Simulation summary

Formula  Method  Remark  Migration energy of the Cu–vacancy pair on Ru sites [eV]
Cu diffusion in bulk hcp Ru  RPBE  the same calculation in r2SCAN missed its lab check  1.98